oxidation of the Ge–Si bond in the SiGe cluster model Ge(SiH3)(OH)2-SiH3 by HO2⁻ in water, 2 extra explicit H2O, [etchant] = 1 M, multistep oxidation pathway
functional: ωB97M-V/SMD//B3LYP-D4
remark: this method missed its lab check; another path, with a much lower barrier, may be taken instead; ωB97M-V's barriers for Ge and SiGe are far above those from measured etch rates
Gibbs free energy of activation ΔG‡ at 25 °C for the greatest climb from the reactants or any previously reached minimum: 44.3 kJ/mol
log10 of the per-bond transition state theory rate in s⁻¹ at 25 °C in 1 M etchant: 5.0

AlI adsorbed on the Mo (111) facet
functional: optB88-vdW//rev-vdW-DF2
remark: the same calculation in rev-vdW-DF2 missed its lab check on binding energies
adsorption Gibbs free energy ΔG_ads(T, p) at T = 200 °C and p = 10 Pa, harmonic approximation: -2.47 eV
adsorption Gibbs free energy ΔG_ads(T, p) at T = 300 °C and p = 10 Pa, harmonic approximation: -2.22 eV
adsorption Gibbs free energy ΔG_ads(T, p) at T = 400 °C and p = 10 Pa, harmonic approximation: -1.98 eV

gaseous AlCl(NCO), name: chloro(isocyanato)aluminium
functional: ωB97M-V//ωB97X-D3(BJ)
positive-ion energy change on relaxing from the neutral's geometry: -1.07 eV
energy change of the anion on relaxation from the neutral geometry: -0.55 eV

decomposition of chemisorbed or physisorbed CH3CN to surface-bound CH2CN and H on Ni/Si-terminated NiSi(111)
functional: optB88-vdW//rev-vdW-DF2
remark: not checked against measurements
reaction energy relative to isolated adsorbed species, without coadsorbate interactions: -0.12 eV

wurtzite-structured Al0.75Sc0.25N(0001) thin film with boron-terminated ZrB2(0001) top and bottom electrodes shorted together, 8-cation-layer monodomain film, minority cations ordered in zigzag chains, sharp interfaces, AlB2-structure ZrB2 electrodes strained to the film lattice
functional: LDA on r²SCAN+rVV10 geometries
remark: the same calculation in HSE06 missed its lab check
electron barrier height for polarization directed away from the interface: 1.40 eV
electron SBH at the interface on the head side of the polarization vector: 2.48 eV
φBp at the interface where P points from the electrode into the film: 2.30 eV
hole Schottky barrier height with polarization pointing toward the interface: 1.22 eV

gaseous COI2, name: diiodooxocarbon
functional: r²SCAN-D4//ωB97X-D3(BJ)
remark: not checked against measurements
EA_vert: 1.09 eV
adiabatic electron affinity EA_ad: 2.53 eV
VDE of the anion: 3.51 eV

In-Ga-Zn oxide (amorphous, 2:1:1 metal atomic ratio), nearest metal to an H on metal at an O vacancy holding one H (charge +1)
functional: r²SCAN ΔSCF
remark: not checked against measurements; a learned potential made the glass
Ga 2p XPS BE shift variability between sites where the probed atom is Ga (1 SD, n = 7): 0.22 eV

ligand-exchange equilibrium [Cr(H2O)6]³⁺ + C5H7O2⁻ ⇄ [Cr(C5H7O2)(H2O)4]²⁺ + 2 H2O in aqueous medium, ligand, in any protonation state: acetylacetonate
functional: PBE0-D3(BJ)/SMD//B3LYP-D4 with 12 explicit outer waters
remark: the same calculation in ωB97M-V/SMD missed its lab check; the method's mean absolute error on like measurements is 2.2 log units
log10 of the stability constant at 25 °C: 15.4